[HISS] unsaturated Si bond on an Si atom bonded to one Ge, one O and one Si near the interface of HfO2/SiO2 on Si0.5Ge0.5(001) with the in-plane lattice constant of Si, 0.4 Å deep in Si0.5Ge0.5 from interface 4, the bottom (001) face of Si0.5Ge0.5 in contact with SiO2 (remark: one site in one model; one charge is only metastable; the same calculation in HSE06 failed its lab check on Si and SiC): transition level above valence band of Si0.5Ge0.5 (+1/0) = -0.09 eV
[HSE06-D3(BJ)//r2SCAN+rVV10] H-covered Si(111), reaction Si2H6(g) + H* → Si2H5* + H2(g) (exchange with a surface group; the molecule's Si atom gives one of its own H atoms to the leaving group, and takes the surface's) at a surface Si atom, 1.15 nm² cell (remark: not checked against measurements): activation barrier (from the adsorbed state) = 2.16 eV, transition-state energy (relative to the separated reactants) = 1.84 eV, reverse barrier (from the adsorbed products) = 2.37 eV, overall barrier (largest rise from any state to a later one, desorption included) = 2.16 eV
[r2SCAN] InGaZnO4 (P2/m), P on O's site, Ga and Zn ordered in rows, charge -1, on the O site with 1 Zn at 1.98 Å and 3 In at 2.15 to 2.17 Å, atom: O with 2 Ga at 1.95 Å and 2 Zn at 2.00 to 2.07 Å, 4.2 Å from the defect: Bader charge of O (ground state) = -1.31 e, change in the Bader charge of O (from the perfect crystal) = -0.01 e
[ωB97M-V//ωB97X-D3(BJ)] the gas-phase dissociative ionization e⁻ + InMe2(OtBu) → InMe2 + OtBu⁺ (rearranged) + 2 e⁻ (remark: not checked against measurements): thermochemical threshold energy at 0 K = 9.31 eV
[r2SCAN+rVV10] hydroxylated monoclinic HfO2(-111) slab carrying 2.3 bridging and 2.3 terminal OH groups per square nanometer, band of the Hf-O stretch of OH bonded to Hf and Zn (mixed with the skeletal bend at Zn bonded to C and two O; one mode per cell) at the reacting site after the step O-H* + ZnEt2 → O-ZnEt* + C2H6, cell area 1.3 nm² (remark: the product may have lower forms): mean length of the stretching bonds = 2.089 Å, Cartesian force constant between the bond's two atoms (along the bond) = 9.1 eV/Å², share of the named motion in the band = 55 %
[RPBE//rev-vdW-DF2] loss of one O atom from adsorbed CF3C(O)O to the Ir(211) surface, leaving CF3CO* and O*: activation barrier from the adsorbed reactant = 1.53 eV
[optB88-vdW//r2SCAN+rVV10] pristine Ru(0001), reaction [C6H17N2Si]* + RuCp2 → C5H5* + [C6H17N2Si]Ru(C5H5)* (RuCp2 = bis(cyclopentadienyl)ruthenium) at a full inhibitor layer of bis(dimethylamino)dimethylsilane (bound by SiMe2(NMe2)2 → SiC6H17N2* + ½ H2; 1.9 per nm²), 1.57 nm² supercell (remark: not checked against measurements): reaction energy (from the separated reactants to the adsorbed products) = 0.57 eV
[ωB97M-V/SMD//B3LYP-D4 with no outer waters] formation of [TaF2(OH)4]⁻ and H2O from [TaF(OH)5]⁻ and HF in aqueous media (remark: not checked against measurements, and ωB97M-V/SMD's mean absolute error on binding constants is 8.1 log units): log10 of the equilibrium constant at 25 °C = 10.5, standard Gibbs energy of reaction at 25 °C = -59.8 kJ/mol